Simulation summary

SevenNet-l3i5 (machine-learned potential) predicts that Cd4PbSe5 in #12 has a shear modulus (Hill average) of 24.52 GPa, a Young's modulus (Hill average) of 64.82 GPa, a Poisson's ratio (Hill average) of 0.322, a longitudinal speed of sound in a polycrystal of 3.646 km/s, a transverse speed of sound in a polycrystal of 1.869 km/s and an elastic Debye temperature of 213.5 K.

MACE-MPA-0 (machine-learned potential) predicts that barium germanate in #186 has a shear modulus (Hill average) of 26.70 GPa, a Young's modulus (Hill average) of 67.95 GPa, an energy relative to the P63/mmc structure of -7.28 meV/atom and a Poisson's ratio (Hill average) of 0.273.

PET-OMAD-S (machine-learned potential) gives TaBaO3 in #221 a shear modulus (Hill average) of 95.01 GPa, a Young's modulus (Hill average) of 244.7 GPa, an elastic constant C11 of 377.8 GPa, an elastic constant C12 of 99.60 GPa, an elastic constant C44 of 73.30 GPa and a Poisson's ratio (Hill average) of 0.288.

DFT (PBE) predicts that RbCsH2 in #166 has a shear modulus (Hill average) of 7.55 GPa, a Young's modulus (Hill average) of 18.18 GPa, an elastic constant C11 of 19.61 GPa, an elastic constant C12 of 5.10 GPa and an elastic constant C13 of 5.72 GPa.

DFT (PBE) predicts that WMoYCsO8 in #156 has a shear modulus (Hill average) of 12.03 GPa, a Young's modulus (Hill average) of 29.83 GPa, an elastic constant C11 of 58.04 GPa, an elastic constant C12 of 25.53 GPa and an elastic constant C13 of 7.65 GPa.

MACE-MPA-0 (machine-learned potential) gives rock-salt gallium(III) arsenide a shear modulus (Hill average) of 35.42 GPa, a Young's modulus (Hill average) of 91.71 GPa and an energy relative to the wurtzite structure of 287.4 meV/atom. When GaAs (F-43m) is measured, the Young's modulus is 124 GPa. When GaAs (phase not stated) is measured, the shear modulus is 46.6 GPa (isotropic average).

r2SCAN meta-GGA gives Zn3SSeTe in #156 a shear modulus (Hill average) of 29.12 GPa, a Young's modulus (Hill average) of 75.47 GPa, an elastic constant C11 of 102.3 GPa, an elastic constant C12 of 44.51 GPa and an elastic constant C13 of 35.07 GPa.

GFN1-xTB (tight binding) predicts that InGa5As6 in R3 has a shear modulus (Hill average) of 27.31 GPa, a Young's modulus (Hill average) of 70.90 GPa, an elastic constant C11 of 98.79 GPa, an elastic constant C12 of 42.73 GPa, an elastic constant C13 of 31.07 GPa and an elastic constant C33 of 120.3 GPa.

PET-OMat-S (machine-learned potential) predicts that ZrHfCo4Si4 in #65 has a shear modulus (Hill average) of 98.71 GPa and a Young's modulus (Hill average) of 250.3 GPa.

MACE-MPA-0+D3(BJ) (machine-learned potential) gives GeTi2O6 in #5 a shear modulus (Hill average) of 16.33 GPa, a Young's modulus (Hill average) of 35.30 GPa, a Poisson's ratio (Hill average) of 0.081, a longitudinal speed of sound in a polycrystal of 3.489 km/s, a transverse speed of sound in a polycrystal of 2.356 km/s and an elastic Debye temperature of 300.2 K.

PET-OMat-S (machine-learned potential) gives half-Heusler ScNiSb in F-43m a shear modulus (Hill average) of 68.29 GPa, a Young's modulus (Hill average) of 168.1 GPa, an elastic constant C11 of 198.5 GPa, an elastic constant C12 of 56.92 GPa, an elastic constant C44 of 66.66 GPa and a Poisson's ratio (Hill average) of 0.231.

SevenNet-0 (machine-learned potential) gives strontium aluminum niobate in #123 a shear modulus (Hill average) of 97.52 GPa, a Young's modulus (Hill average) of 244.4 GPa, an elastic constant C11 of 320.7 GPa, an elastic constant C12 of 96.85 GPa, an elastic constant C13 of 100.1 GPa and an elastic constant C33 of 257.1 GPa.

EAM (force field) predicts that NiCoFe in #107 has a shear modulus (Hill average) of 43.27 GPa, a Young's modulus (Hill average) of 118.6 GPa, an elastic constant C11 of 157.6 GPa, an elastic constant C12 of 145.3 GPa, an elastic constant C13 of 152.0 GPa and an elastic constant C33 of 171.7 GPa. In experiments on NiCoFe (Fm-3m), the Young's modulus is 162 GPa (polycrystal). In experiments on NiCoFe (fcc, Fm-3m), the shear modulus is 62.1 GPa.

MACE-MPA-0 (machine-learned potential) predicts that NiHfSi4 in #166 has a shear modulus (Hill average) of 58.31 GPa, a Young's modulus (Hill average) of 148.7 GPa, an elastic constant C11 of 158.7 GPa, an elastic constant C12 of 68.70 GPa, an elastic constant C13 of 75.06 GPa and an elastic constant C33 of 264.4 GPa.

PET-OMat-S (machine-learned potential) predicts that B2 ErZn in Pm-3m (remark: not the ground state) has a shear modulus (Hill average) of 32.77 GPa, a Young's modulus (Hill average) of 83.13 GPa, an elastic constant C11 of 91.31 GPa, an elastic constant C12 of 44.05 GPa, an elastic constant C44 of 40.80 GPa and a Poisson's ratio (Hill average) of 0.268.

DFT (PBEsol) gives MgTeO4 in #63 a shear modulus (Hill average) of 32.58 GPa, a Young's modulus (Hill average) of 81.87 GPa, a Poisson's ratio (Hill average) of 0.257, a longitudinal speed of sound in a polycrystal of 4.698 km/s, a transverse speed of sound in a polycrystal of 2.689 km/s and an elastic Debye temperature of 375.8 K.

PET-OMAD-S (machine-learned potential) gives Al7P4As3 in Cm a shear modulus (Hill average) of 39.37 GPa and a Young's modulus (Hill average) of 100.8 GPa.

PET-OMAD-S (machine-learned potential) gives NbTiN2 in #12 a shear modulus (Hill average) of 123.6 GPa and a Young's modulus (Hill average) of 322.8 GPa.

MACE-MPA-0 (machine-learned potential) gives LuYAl2O6 in #6 a shear modulus (Hill average) of 77.61 GPa, a Young's modulus (Hill average) of 202.2 GPa, a Poisson's ratio (Hill average) of 0.303, a longitudinal speed of sound in a polycrystal of 6.840 km/s, a transverse speed of sound in a polycrystal of 3.639 km/s and an elastic Debye temperature of 532.9 K.

PET-OMat-S (machine-learned potential) predicts that AlCo2Mo in #225 has a shear modulus (Hill average) of 43.61 GPa, a Young's modulus (Hill average) of 121.0 GPa, an elastic constant C11 of 190.0 GPa, an elastic constant C12 of 173.4 GPa, an elastic constant C44 of 108.9 GPa and a Poisson's ratio (Hill average) of 0.387.

MACE-MPA-0 (machine-learned potential) gives Ag3YSi2 in #191 a shear modulus (Hill average) of 33.45 GPa, a Young's modulus (Hill average) of 89.26 GPa, an elastic constant C11 of 135.8 GPa, an elastic constant C12 of 74.01 GPa, an elastic constant C13 of 62.65 GPa and an elastic constant C33 of 138.1 GPa.

PET-OMat-S (machine-learned potential) predicts that Be4CdSSe4 in #44 has a shear modulus (Hill average) of 40.79 GPa, a Young's modulus (Hill average) of 102.2 GPa, a Poisson's ratio (Hill average) of 0.252, a longitudinal speed of sound in a polycrystal of 5.307 km/s, a transverse speed of sound in a polycrystal of 3.055 km/s and an elastic Debye temperature of 379.4 K.

MACE-MPA-0 (machine-learned potential) predicts that W2Ta3N5 in #38 has a shear modulus (Hill average) of 148.6 GPa, a Young's modulus (Hill average) of 398.0 GPa, a Poisson's ratio (Hill average) of 0.339, a longitudinal speed of sound in a polycrystal of 6.255 km/s, a transverse speed of sound in a polycrystal of 3.084 km/s and an elastic Debye temperature of 471.9 K.

PET-OMat-S+D3(BJ) (machine-learned potential) predicts that wurtzite zinc(II) selenide has a shear modulus (Hill average) of 27.22 GPa, a Young's modulus (Hill average) of 71.26 GPa, an energy relative to the zinc blende structure of 3.22 meV/atom, a Poisson's ratio (Hill average) of 0.309, a longitudinal speed of sound in a polycrystal of 4.318 km/s and a transverse speed of sound in a polycrystal of 2.270 km/s. When ZnSe (F-43m) is measured, the shear modulus is 29.1 GPa, the longitudinal speed of sound is 4.37 km/s and the transverse speed of sound is 2.46 km/s. When ZnSe (zinc blende, F-43m) is measured, the Poisson's ratio is 0.28. When ZnSe (zincblende, F-43m) is measured, the Young's modulus is 67 GPa.